At the r2SCAN level, a Zn atom (bonded to 5 O; 3.46 Å from the defect) at an O vacancy (charge +2; the missing O was bonded to 1 In and 2 Zn; nearest metals In at 2.2 Å, Zn at 2.4 Å, Zn at 2.5 Å, Ga at 2.7 Å and Ga at 2.8 Å) in amorphous-phase InGaZnO4 (remark: such values missed their lab check; a learned potential made the glass) shows a C_Q (e²qQ/h) of ⁶⁷Zn of 24.7 MHz and an electric-field-gradient (EFG) asymmetry η of 0.88. According to r2SCAN, a Zn atom (bonded to 4 O; 3.97 Å from the defect) at an O vacancy holding two H (charge 0; as two H on metals; the missing O was bonded to 3 In and 1 Zn; nearest metals In at 2.0 Å, In at 2.5 Å, Zn at 2.5 Å, In at 2.7 Å and In at 2.8 Å) in amorphous In-Ga-Zn-O (In:Ga:Zn = 5:1:3) (remark: such values missed their lab check; a learned potential made the glass; includes a lasting rearrangement of the glass) has a C_Q (e²qQ/h) of ⁶⁷Zn of 18.6 MHz and an electric-field-gradient (EFG) asymmetry η of 0.12. At the r2SCAN level, a Zn atom (with a share of the trapped electrons; neighbours O at 1.98, 2.12 and 2.18 Å; nearest metal Zn at 2.47 Å; 3.6 Å from the defect) at interstitial H (charge -1; as a hydroxyl; nearest metals Ga at 2.5 Å, Ga at 2.6 Å, Ga at 2.6 Å, In at 2.7 Å and Ga at 3.4 Å) in amorphous In-Ga-Zn-O (In:Ga:Zn = 1:2:1) (remark: such values missed their lab check; a learned potential made the glass; metals trap two of the electrons, and in HSE06 such forms are almost never as stable as charge +1; includes a lasting rearrangement of the glass; the sign means little, as η is near 1) shows a C_Q (e²qQ/h) of ⁶⁷Zn of 27.5 MHz and an electric-field-gradient (EFG) asymmetry η of 0.87. According to LAK on r2SCAN geometries, a Zn atom (bonded to 4 O at 1.91 to 2.02 Å) in amorphous In-Ga-Zn oxide (In:Ga:Zn = 3:1:1) (defect-free, quenched sample 2) (remark: such values missed their lab check; a learned potential made the glass; the sign means little, as η is near 1) has a C_Q (e²qQ/h) of ⁶⁷Zn of -14.1 MHz. At the HSE06 on r2SCAN geometries level, a Zn atom (bonded to 3 O and 1 H; to 4 O without the defect; 1.77 Å from the defect) at an O vacancy holding one H (charge +1; as H on metal; the missing O was bonded to 1 In and 3 Zn; nearest metals Zn at 1.7 Å, Zn at 1.9 Å, In at 2.2 Å, Zn at 2.5 Å and Ga at 3.6 Å) in amorphous In-Ga-Zn oxide (In:Ga:Zn = 1:1:4) (remark: such values missed their lab check; a learned potential made the glass) shows a C_Q (e²qQ/h) of ⁶⁷Zn of -19.9 MHz. According to LAK on r2SCAN geometries, a Zn atom (neighbours O at 1.93, 2.00 and 2.03 Å; H at 1.66 Å; nearest metal Zn at 2.57 Å; 1.66 Å from the defect) at interstitial H (charge -1; as H on metal; nearest metals Zn at 1.7 Å, Zn at 1.8 Å, Ga at 2.2 Å, Zn at 2.9 Å and Zn at 3.1 Å) in amorphous In-Ga-Zn oxide (In:Ga:Zn = 1:1:2) (remark: such values missed their lab check; a learned potential made the glass; usually not the lowest form at this charge; includes a lasting rearrangement of the glass) has a C_Q (e²qQ/h) of ⁶⁷Zn of -18.3 MHz and an electric-field-gradient (EFG) asymmetry η of 0.57. According to HSE06 on r2SCAN geometries, a Zn atom (bonded to 5 O at 1.96 to 2.39 Å) in amorphous ternary oxide containing indium and zinc in a mole ratio of 1 to 5 (defect-free, melt-quenched sample 2) (remark: such values missed their lab check; a learned potential made the glass; the sign means little, as η is near 1) has a C_Q (e²qQ/h) of ⁶⁷Zn of -15.1 MHz. At the HSE06 on r2SCAN geometries level, a Zn atom (bonded to 4 O; 2.68 Å from the defect) at an O vacancy (charge +2; the missing O was bonded to 1 In, 1 Ga and 2 Zn; nearest metals Zn at 2.3 Å, In at 2.7 Å, Zn at 2.7 Å, Ga at 2.9 Å and Ga at 3.3 Å) in amorphous In-Ga-Zn-O (In:Ga:Zn = 3:1:2) (remark: such values missed their lab check; a learned potential made the glass; the sign means little, as η is near 1) shows a C_Q (e²qQ/h) of ⁶⁷Zn of -25.1 MHz. At the HSE06 on r2SCAN geometries level, a Zn atom (bonded to 4 O; to 5 O without the defect; 3.60 Å from the defect) at interstitial H (charge -1; as a hydroxyl; nearest metals Zn at 2.4 Å, Zn at 2.7 Å, In at 2.7 Å, In at 2.7 Å and In at 2.8 Å) in amorphous In-Ga-Zn-O (In:Ga:Zn = 1:3:6) (remark: such values missed their lab check; a learned potential made the glass; metals trap two of the electrons, and in HSE06 such forms are almost never as stable as charge +1; includes a lasting rearrangement of the glass) shows a C_Q (e²qQ/h) of ⁶⁷Zn of 55.2 MHz. At the HSE06 on r2SCAN geometries level, a Zn atom (bonded to 4 O; to 5 O without the defect; 2.61 Å from the defect) at an O vacancy (charge +2; the missing O was bonded to 2 In and 2 Zn; nearest metals In at 2.5 Å, Zn at 2.6 Å, Zn at 2.6 Å, Zn at 2.6 Å and In at 2.7 Å) in amorphous In-Ga-Zn-O (In:Ga:Zn = 5:1:6) (remark: such values missed their lab check; a learned potential made the glass) shows a C_Q (e²qQ/h) of ⁶⁷Zn of 34.9 MHz. At the r2SCAN level, a Zn atom (bonded to 5 O; to 4 O without the defect; 3.46 Å from the defect) at an O vacancy (charge +2; the missing O was bonded to 3 Ga; nearest metals Ga at 1.7 Å, Ga at 1.9 Å, Zn at 3.1 Å, Zn at 3.3 Å and Ga at 3.4 Å) in amorphous In-Ga-Zn oxide (In:Ga:Zn = 1:3:2) (remark: such values missed their lab check; a learned potential made the glass; includes a lasting rearrangement of the glass) shows a C_Q (e²qQ/h) of ⁶⁷Zn of -19.0 MHz and an electric-field-gradient (EFG) asymmetry η of 0.55. According to LAK on r2SCAN geometries, a Zn atom (bonded to 4 O; 3.67 Å from the defect) at interstitial H (charge -1; as a hydroxyl; nearest metals Zn at 2.3 Å, Zn at 2.4 Å, Ga at 2.6 Å, Ga at 2.6 Å and Ga at 2.9 Å) in amorphous ternary oxide containing gallium and zinc in a mole ratio of 1 to 2 (remark: such values missed their lab check; a learned potential made the glass; metals trap two of the electrons, and in HSE06 such forms are almost never as stable as charge +1; the sign means little, as η is near 1) has a C_Q (e²qQ/h) of ⁶⁷Zn of 8.4 MHz. At the r2SCAN level, a Zn atom (bonded to 4 O at 1.92 to 1.99 Å) in amorphous In-Ga-Zn-O (In:Ga:Zn = 4:2:3) (defect-free, melt-quenched sample 4) (remark: such values missed their lab check; a learned potential made the glass) shows a C_Q (e²qQ/h) of ⁶⁷Zn of 28.6 MHz and an electric-field-gradient (EFG) asymmetry η of 0.20. According to HSE06 on r2SCAN geometries, a Zn atom (bonded to 4 O; 3.51 Å from the defect) at interstitial H (charge -1; as H on metal; nearest metals Zn at 1.7 Å, Zn at 1.7 Å, In at 2.6 Å, Zn at 2.8 Å and Zn at 3.0 Å) in amorphous ternary oxide containing indium and zinc in a mole ratio of 1 to 3 (remark: such values missed their lab check; a learned potential made the glass; usually not the lowest form at this charge; includes a lasting rearrangement of the glass) has a C_Q (e²qQ/h) of ⁶⁷Zn of 12.6 MHz. At the LAK on r2SCAN geometries level, a Zn atom (bonded to 5 O at 1.99 to 2.35 Å) in amorphous ternary oxide containing gallium and zinc in a mole ratio of 1 to 1 (defect-free, melt-quenched sample 1) (remark: such values missed their lab check; a learned potential made the glass) shows a C_Q (e²qQ/h) of ⁶⁷Zn of -15.3 MHz.